CuGaS$_{4}$Zn$_{2}$ in #8, (010) slab | r2SCAN | surface energy γ: 0.49 J/m²
wurtzite MgS in #186, (10$\bar{1}$0) slab | r2SCAN+rVV10 | surface energy γ: 0.73 J/m²
CoMgOS in #186, (11$\bar{2}$2) slab | r2SCAN+rVV10 (remark: may be polar) | surface energy γ: 1.11 J/m²
Li2Mg3Cl8 in C2/m, (100) surface | r2SCAN+rVV10 | surface energy γ: 0.13 J/m²
Cu$_{9}$Mg$_{2}$Sr in #194, (10$\bar{1}$2) slab | r2SCAN | surface energy γ: 1.28 J/m²
6H-IrO$_{3}$Sr, (11$\bar{1}$) slab | r2SCAN | surface energy γ: 1.12 J/m²
Al$_{3}$CaLaO$_{7}$ in #4, (10$\bar{1}$) slab | r2SCAN | surface energy γ: 1.08 J/m²
Ga$_{3}$Mn$_{2}$ in #83, (121) slab | r2SCAN | surface energy γ: 0.89 J/m²
PbBi3S6 in Cmc21, (111) surface | r2SCAN+rVV10 | surface energy γ: 0.35 J/m²
ordered Ge$_{0.5}$Si$_{0.5}$O$_{2}$ in #82, (100) slab | r2SCAN | surface energy γ: 1.19 J/m²
C$_{6}$V$_{5}$Zr in #12, (10$\bar{1}$) slab | r2SCAN | surface energy γ: 1.29 J/m²
ClINbS$_{2}$ in #2, (001) slab | r2SCAN+rVV10 | surface energy γ: 0.13 J/m²
TaRu5 in P-62m, (0001) surface | r2SCAN | surface energy γ: 2.51 J/m²
clinopyroxene Ge$_{2}$InNaO$_{6}$, (22$\bar{1}$) slab | r2SCAN | surface energy γ: 1.07 J/m²
GeIn$_{2}$Mn$_{2}$ in #164, (010) slab | r2SCAN | surface energy γ: 0.81 J/m²
Co$_{4}$FeNi$_{7}$ in #2, (001) slab | r2SCAN | surface energy γ: 2.22 J/m²